Calculated properties

Task: estimate the r²SCAN result for SmNiGa4 (space group Cmcm).
Answer: heat of formation -0.58 eV/atom

Task: estimate the r2SCAN+rVV10 result for WNb<sub>2</sub>Ag<sub>2</sub>O<sub>8</sub>F<sub>2</sub> (space group Aem2).
Answer: heat of formation -2.28 eV/atom

Task: estimate the r²SCAN result for VMgSi<sub>2</sub>O<sub>6</sub> (space group C2/c).
Answer: heat of formation -2.88 eV/atom

Task: estimate the r²SCAN result for NbCr<sub>2</sub>FeMgLiO<sub>8</sub> (space group C2/m).
Answer: heat of formation -2.44 eV/atom

Q: What does r2SCAN+U give for KCu3Ni3Sc(P2O7)4 (space group P1)?
A: The heat of formation is -2.21 eV/atom.

Task: estimate the r²SCAN result for Mo<sub>2</sub>V<sub>2</sub>O<sub>7</sub> (space group P-1).
Answer: heat of formation -2.32 eV/atom

Task: estimate the r2SCAN+rVV10 result for Zr<sub>2</sub>Se (space group Pnnm).
Answer: heat of formation -1.09 eV/atom

Q: What does r²SCAN give for BeZn<sub>6</sub>HgTe<sub>8</sub> (space group P-42m)?
A: The heat of formation is -0.50 eV/atom.

Q: What does r²SCAN give for Zr<sub>4</sub>Th<sub>2</sub>Pb<sub>3</sub>N<sub>4</sub> (space group P6<sub>3</sub>/mmc) (no spin)?
A: The heat of formation is -1.17 eV/atom.

Q: What does r²SCAN give for Rb2CaH4 (space group I4/mmm)?
A: The heat of formation is -0.43 eV/atom.

Q: What does r²SCAN give for Co<sub>6</sub>Gd<sub>2</sub>Ba<sub>2</sub>B<sub>6</sub>Br (space group I4/mmm)?
A: The heat of formation is -0.56 eV/atom.

Q: What does r²SCAN give for Cd<sub>2</sub>Os<sub>2</sub>Zr<sub>3</sub> (space group I4/mmm)?
A: The heat of formation is -0.39 eV/atom.

Task: estimate the r2SCAN+rVV10 result for Hg2TaF6 (space group P-31c).
Answer: heat of formation -2.66 eV/atom

Task: estimate the r²SCAN result for PaInO<sub>3</sub> (space group R3m) (no spin).
Answer: heat of formation -2.85 eV/atom

Q: What does r2SCAN+rVV10 give for CdLa<sub>2</sub>Te<sub>4</sub> (space group Fd-3m)?
A: The heat of formation is -1.38 eV/atom.

Q: What does r²SCAN give for Al<sub>4</sub>Pd<sub>2</sub>Ni<sub>13</sub>Si (space group P4/m)?
A: The heat of formation is -0.43 eV/atom.